DFT results

Calculations on SiF adsorbed on Rh(111) (slab area 1.01 × 10⁻¹⁴ cm² per cell) with rev-vdW-DF2 (remark: the surface itself rearranges; at best metastable in rev-vdW-DF2) yield a Ē_f per adsorbate (θ = 15.9 nm⁻², zero of energy: HF(g), SiH₄(g), H₂(g)) of -1.81 eV.
With rev-vdW-DF2, we obtain for fluorine adatom layer on the aluminum-terminated Al₃Ti(110) surface (slab area 1.4 × 10⁻¹⁴ cm² per cell) (remark: not checked against measurements; the surface itself rearranges; may be far too high, as forms that rebuild the surface were set aside) an E_form per adsorbate (mean, 15.0 nm⁻², F₂(g) reference) of -4.43 eV and an E_form per adsorbate (mean, 18.6 nm⁻², F₂(g) reference) of -4.39 eV.
With RPBE//rev-vdW-DF2, we obtain for an adlayer of atomic Si on Si/Ti-terminated C54-TiSi2(131) (axes a < b < c) (slab area 1.11 × 10⁻¹⁴ cm² per cell) (remark: not checked against measurements; lies above a mixture of thinner and denser layers in rev-vdW-DF2) an average formation energy per adsorbate at a coverage of 3.6 nm⁻², relative to gas-phase SiH₄ and H₂ of -0.35 eV and an average formation energy per adsorbate at a coverage of 5.4 nm⁻², relative to gas-phase SiH₄ and H₂ of -0.20 eV.
With rev-vdW-DF2, we obtain for Pt(111) with an adlayer of N atoms (slab area 1.29 × 10⁻¹⁴ cm² per cell) an E_form per adsorbate (mean, 0.8 nm⁻², N₂(g) reference) of 0.16 eV, an E_form per adsorbate (mean, 2.3 nm⁻², N₂(g) reference) of 0.23 eV, an E_form per adsorbate (mean, 4.7 nm⁻², N₂(g) reference) of 0.43 eV, an E_form per adsorbate (mean, 5.4 nm⁻², N₂(g) reference) of 0.49 eV, an E_form per adsorbate (mean, 7.0 nm⁻², N₂(g) reference) of 0.69 eV and an E_form per adsorbate (mean, 9.3 nm⁻², N₂(g) reference) of 0.99 eV.
Calculations on an adlayer of iPr-amd on Al/Co-terminated CoAl(110) (1.6 nm² cell, iPr-amd: N,N'-diisopropylacetamidinate) with r2SCAN+rVV10//rev-vdW-DF2 (remark: not checked against measurements; the program warned about an electronic state; the slab's lower magnetic state isn't used) yield a Ē_f per adsorbate (θ = 0.6 nm⁻², zero of energy: CH₄(g), NH₃(g), H₂(g)) of 5.83 eV.
Calculations on an adlayer of CN on N-terminated ε-TaN(10-11) (1.12 nm² cell) with optB88-vdW//rev-vdW-DF2 (remark: not checked against measurements) yield a Ē_f per adsorbate (θ = 0.9 nm⁻², zero of energy: CH₄(g), NH₃(g), H₂(g)) of 0.74 eV, a Ē_f per adsorbate (θ = 1.8 nm⁻², zero of energy: CH₄(g), NH₃(g), H₂(g)) of 0.79 eV, a Ē_f per adsorbate (θ = 3.6 nm⁻², zero of energy: CH₄(g), NH₃(g), H₂(g)) of 0.94 eV, a Ē_f per adsorbate (θ = 4.5 nm⁻², zero of energy: CH₄(g), NH₃(g), H₂(g)) of 1.23 eV, a Ē_f per adsorbate (θ = 5.4 nm⁻², zero of energy: CH₄(g), NH₃(g), H₂(g)) of 1.42 eV and a Ē_f per adsorbate (θ = 7.1 nm⁻², zero of energy: CH₄(g), NH₃(g), H₂(g)) of 1.83 eV.
With optB88-vdW//rev-vdW-DF2, we obtain for an adlayer of NH2 on Ru(10-15) (1.35 nm² cell) (remark: at best metastable in rev-vdW-DF2; a forced packing, past saturation) an average formation energy per adsorbate at a coverage of 17.7 nm⁻², relative to gas-phase NH₃ and H₂ of 0.30 eV.
Calculations on an adlayer of Cp on Al/Ni-terminated NiAl(110) (slab area 1.64 × 10⁻¹⁴ cm² per cell) with optB88-vdW//rev-vdW-DF2 (remark: not checked against measurements; a forced packing, past saturation) yield an average formation energy per adsorbate at a coverage of 6.1 nm⁻², relative to gas-phase CH₄ and H₂ of 6.64 eV.
With r2SCAN+rVV10//rev-vdW-DF2, we obtain for an adlayer of SiH3 on Ru/Si-terminated CsCl-type RuSi(110) (0.97 nm² cell) (remark: not checked against measurements; the surface itself rearranges) an average formation energy per adsorbate at a coverage of 7.2 nm⁻², relative to gas-phase SiH₄ and H₂ of -0.89 eV and an average formation energy per adsorbate at a coverage of 8.2 nm⁻², relative to gas-phase SiH₄ and H₂ of -0.56 eV.
With r2SCAN+rVV10//rev-vdW-DF2, we obtain for an adlayer of N* on ScSi(010) (Sc/Si termination, c < a < b) (slab area 1.16 × 10⁻¹⁴ cm² per cell) (remark: not checked against measurements; the surface itself rearranges; at best metastable in rev-vdW-DF2; lies above a mixture of thinner and denser layers in rev-vdW-DF2) an E_form per adsorbate (mean, 10.3 nm⁻², N₂(g) reference) of -1.37 eV.
With rev-vdW-DF2, we obtain for an adlayer of atomic H on Co/Si-terminated CoSi2(110) (1.21 nm² cell) (remark: not checked against measurements; lies above a mixture of thinner and denser layers in rev-vdW-DF2) an E_form per adsorbate (mean, 2.5 nm⁻², H₂(g) reference) of -0.27 eV.
Calculations on Al-terminated Al₃Ta(110) with an adlayer of CN (slab area 1.4 × 10⁻¹⁴ cm² per cell) with r2SCAN+rVV10//rev-vdW-DF2 (remark: not checked against measurements) yield a Ē_f per adsorbate (θ = 0.7 nm⁻², zero of energy: CH₄(g), NH₃(g), H₂(g)) of 2.57 eV.
With RPBE//rev-vdW-DF2, we obtain for SiF adsorbed on Ir(211) (slab area 1.09 × 10⁻¹⁴ cm² per cell) a Ē_f per adsorbate (θ = 11.0 nm⁻², zero of energy: HF(g), SiH₄(g), H₂(g)) of -2.35 eV.
With rev-vdW-DF2, we obtain for adsorbed SiF on the Si-terminated (112) surface of tetragonal WSi₂ (slab area 1.24 × 10⁻¹⁴ cm² per cell) (remark: not checked against measurements) a Ē_f per adsorbate (θ = 0.8 nm⁻², zero of energy: HF(g), SiH₄(g), H₂(g)) of -1.28 eV, a Ē_f per adsorbate (θ = 9.6 nm⁻², zero of energy: HF(g), SiH₄(g), H₂(g)) of -1.38 eV and a Ē_f per adsorbate (θ = 10.5 nm⁻², zero of energy: HF(g), SiH₄(g), H₂(g)) of -1.29 eV.
Calculations on an adlayer of atomic P on Si-terminated PtSi(011) (axes b < a < c) (slab area 1.58 × 10⁻¹⁴ cm² per cell) with optB88-vdW//rev-vdW-DF2 (remark: not checked against measurements) yield an average formation energy per adsorbate at a coverage of 0.6 nm⁻², relative to gas-phase PH₃ and H₂ of -0.19 eV, an average formation energy per adsorbate at a coverage of 2.5 nm⁻², relative to gas-phase PH₃ and H₂ of -0.49 eV, an average formation energy per adsorbate at a coverage of 5.1 nm⁻², relative to gas-phase PH₃ and H₂ of -0.48 eV, an average formation energy per adsorbate at a coverage of 7.6 nm⁻², relative to gas-phase PH₃ and H₂ of -0.51 eV and an average formation energy per adsorbate at a coverage of 10.1 nm⁻², relative to gas-phase PH₃ and H₂ of -0.46 eV.
With r2SCAN+rVV10//rev-vdW-DF2, we obtain for an adlayer of SiCl on W(110) (1.14 nm² cell) a Ē_f per adsorbate (θ = 0.9 nm⁻², zero of energy: SiH₄(g), HCl(g), H₂(g)) of -2.82 eV, a Ē_f per adsorbate (θ = 3.5 nm⁻², zero of energy: SiH₄(g), HCl(g), H₂(g)) of -2.86 eV, a Ē_f per adsorbate (θ = 5.3 nm⁻², zero of energy: SiH₄(g), HCl(g), H₂(g)) of -2.80 eV, a Ē_f per adsorbate (θ = 7.0 nm⁻², zero of energy: SiH₄(g), HCl(g), H₂(g)) of -2.77 eV, a Ē_f per adsorbate (θ = 8.8 nm⁻², zero of energy: SiH₄(g), HCl(g), H₂(g)) of -2.56 eV and a Ē_f per adsorbate (θ = 10.5 nm⁻², zero of energy: SiH₄(g), HCl(g), H₂(g)) of -2.41 eV.
With RPBE//rev-vdW-DF2, we obtain for an overlayer of CH₃C on the Si-terminated hexagonal MoSi₂(101̄1) surface (slab area 1.07 × 10⁻¹⁴ cm² per cell) (remark: not checked against measurements; the surface itself rearranges) an average formation energy per adsorbate at a coverage of 7.5 nm⁻², relative to gas-phase CH₄ and H₂ of 2.64 eV, an average formation energy per adsorbate at a coverage of 8.4 nm⁻², relative to gas-phase CH₄ and H₂ of 2.73 eV, an average formation energy per adsorbate at a coverage of 9.4 nm⁻², relative to gas-phase CH₄ and H₂ of 3.01 eV and an average formation energy per adsorbate at a coverage of 10.3 nm⁻², relative to gas-phase CH₄ and H₂ of 3.24 eV.
Calculations on an acac adlayer on Al/Rh-terminated RhAl(110) (1.77 nm² cell, acac: acetylacetonate) with rev-vdW-DF2 (remark: not checked against measurements) yield a Ē_f per adsorbate (θ = 0.6 nm⁻², zero of energy: CH₄(g), H₂O(g), H₂(g)) of 4.12 eV, a Ē_f per adsorbate (θ = 1.1 nm⁻², zero of energy: CH₄(g), H₂O(g), H₂(g)) of 4.13 eV, a Ē_f per adsorbate (θ = 1.7 nm⁻², zero of energy: CH₄(g), H₂O(g), H₂(g)) of 4.16 eV, a Ē_f per adsorbate (θ = 2.3 nm⁻², zero of energy: CH₄(g), H₂O(g), H₂(g)) of 4.16 eV, a Ē_f per adsorbate (θ = 2.8 nm⁻², zero of energy: CH₄(g), H₂O(g), H₂(g)) of 4.19 eV and a Ē_f per adsorbate (θ = 3.4 nm⁻², zero of energy: CH₄(g), H₂O(g), H₂(g)) of 4.32 eV.
With optB88-vdW//rev-vdW-DF2, we obtain for an adlayer of Cp on Mo(110) (1.75 nm² cell) (remark: not checked against measurements; a forced packing, past saturation) an average formation energy per adsorbate at a coverage of 4.6 nm⁻², relative to gas-phase CH₄ and H₂ of 4.68 eV.
Calculations on an adlayer of Me-amd on Ni/Si-terminated NiSi(010) (axes b < a < c) (1.16 nm² cell, Me-amd: N,N'-dimethylacetamidinate) with r2SCAN+rVV10//rev-vdW-DF2 (remark: not checked against measurements; at best metastable in rev-vdW-DF2; a forced packing, past saturation) yield a Ē_f per adsorbate (θ = 4.3 nm⁻², zero of energy: CH₄(g), NH₃(g), H₂(g)) of 4.00 eV.
Calculations on the NH/ZrSi₂(021) adlayer (Si-terminated substrate, axes c < a < b) (slab area 0.92 × 10⁻¹⁴ cm² per cell) with RPBE//rev-vdW-DF2 (remark: not checked against measurements; the surface itself rearranges; at best metastable in rev-vdW-DF2; may be far too high, as forms that rebuild the surface were set aside) yield an average formation energy per adsorbate at a coverage of 17.5 nm⁻², relative to gas-phase NH₃ and H₂ of 0.31 eV.
Calculations on the TiSi(210) slab (bulk axes b < c < a) with a layer of N adatoms on its Si-terminated surface (slab area 0.97 × 10⁻¹⁴ cm² per cell) with rev-vdW-DF2 (remark: not checked against measurements; the surface itself rearranges; lies above a mixture of thinner and denser layers in rev-vdW-DF2; may be far too high, as forms that rebuild the surface were set aside) yield an E_form per adsorbate (mean, 12.3 nm⁻², N₂(g) reference) of -0.95 eV.
With r2SCAN+rVV10//rev-vdW-DF2, we obtain for Si-terminated NiSi₂(111) with an adlayer of NH (slab area 1.15 × 10⁻¹⁴ cm² per cell) (remark: not checked against measurements; lies above a mixture of thinner and denser layers in rev-vdW-DF2) an average formation energy per adsorbate at a coverage of 3.5 nm⁻², relative to gas-phase NH₃ and H₂ of 0.36 eV.
Calculations on the HfSi(210) slab (bulk axes b < c < a) with a layer of N adatoms on its Si-terminated surface (slab area 1.07 × 10⁻¹⁴ cm² per cell) with RPBE//rev-vdW-DF2 (remark: not checked against measurements) yield an E_form per adsorbate (mean, 0.9 nm⁻², N₂(g) reference) of -0.86 eV, an E_form per adsorbate (mean, 3.7 nm⁻², N₂(g) reference) of -0.83 eV, an E_form per adsorbate (mean, 5.6 nm⁻², N₂(g) reference) of -0.79 eV and an E_form per adsorbate (mean, 7.5 nm⁻², N₂(g) reference) of -0.78 eV.
Calculations on Al-terminated RuAl(100) with an adlayer of CH₃C (slab area 1.07 × 10⁻¹⁴ cm² per cell) with RPBE//rev-vdW-DF2 (remark: not checked against measurements) yield an average formation energy per adsorbate at a coverage of 7.4 nm⁻², relative to gas-phase CH₄ and H₂ of 3.55 eV and an average formation energy per adsorbate at a coverage of 8.4 nm⁻², relative to gas-phase CH₄ and H₂ of 3.61 eV.
With r2SCAN+rVV10//rev-vdW-DF2, we obtain for a layer of P adatoms on Si-terminated RhSi (011) (MnP-type, axes b < a < c) (slab area 1.58 × 10⁻¹⁴ cm² per cell) (remark: not checked against measurements; lies above a mixture of thinner and denser layers in rev-vdW-DF2) an average formation energy per adsorbate at a coverage of 5.1 nm⁻², relative to gas-phase PH₃ and H₂ of -0.74 eV.
Calculations on Si-terminated NbSi₂(101̄2) with an adlayer of NH (slab area 1.53 × 10⁻¹⁴ cm² per cell) with rev-vdW-DF2 (remark: not checked against measurements; the surface itself rearranges) yield an average formation energy per adsorbate at a coverage of 16.3 nm⁻², relative to gas-phase NH₃ and H₂ of -0.38 eV and an average formation energy per adsorbate at a coverage of 17.6 nm⁻², relative to gas-phase NH₃ and H₂ of -0.26 eV.
Calculations on an adlayer of dmap on Cu(111) (0.9 nm² cell, dmap: 1-dimethylamino-2-propoxide) with r2SCAN+rVV10//rev-vdW-DF2 (remark: not checked against measurements; the surface itself rearranges; at best metastable in rev-vdW-DF2; a forced packing, past saturation) yield an adlayer formation energy per adsorbate at 5.5 nm⁻², from CH₄(g), H₂O(g), NH₃(g) and H₂(g) of 5.64 eV.
Calculations on an adlayer of CoCp on Co/Si-terminated CoSi(100) (slab area 1.17 × 10⁻¹⁴ cm² per cell) with r2SCAN+rVV10//rev-vdW-DF2 (remark: not checked against measurements; the energy of spin polarization is rev-vdW-DF2's; the slab's lower magnetic state isn't used) yield a mean formation energy per adsorbate at 0.9 per nm², against Co(s), CH₄(g) and H₂(g) of 5.01 eV, a mean formation energy per adsorbate at 1.7 per nm², against Co(s), CH₄(g) and H₂(g) of 5.03 eV, a mean formation energy per adsorbate at 2.6 per nm², against Co(s), CH₄(g) and H₂(g) of 5.21 eV, a mean formation energy per adsorbate at 3.4 per nm², against Co(s), CH₄(g) and H₂(g) of 5.31 eV and a mean formation energy per adsorbate at 4.3 per nm², against Co(s), CH₄(g) and H₂(g) of 5.90 eV.
With optB88-vdW//rev-vdW-DF2, we obtain for surface-bound CN on the mixed Si/Ti-terminated (0001) plane of Ti₅Si₃ (slab area 1.44 × 10⁻¹⁴ cm² per cell) (remark: not checked against measurements; the surface itself rearranges; at best metastable in rev-vdW-DF2; its magnetic state may differ from rev-vdW-DF2's; the program warned about an electronic state) a Ē_f per adsorbate (θ = 9.7 nm⁻², zero of energy: CH₄(g), NH₃(g), H₂(g)) of 1.89 eV.
With RPBE//rev-vdW-DF2, we obtain for CN* on Al-terminated θ-CuAl₂(001) (slab area 1.46 × 10⁻¹⁴ cm² per cell) (remark: not checked against measurements; the surface itself rearranges; may be far too high, as forms that rebuild the surface were set aside) a Ē_f per adsorbate (θ = 9.6 nm⁻², zero of energy: CH₄(g), NH₃(g), H₂(g)) of 3.00 eV.
With RPBE//rev-vdW-DF2, we obtain for an acac adlayer on Al/Sc-terminated Al₃Sc(111) (2.03 nm² cell, acac: acetylacetonate) (remark: not checked against measurements; the surface itself rearranges; at best metastable in rev-vdW-DF2; may be far too high, as forms that rebuild the surface were set aside) a Ē_f per adsorbate (θ = 4.4 nm⁻², zero of energy: CH₄(g), H₂O(g), H₂(g)) of 7.01 eV.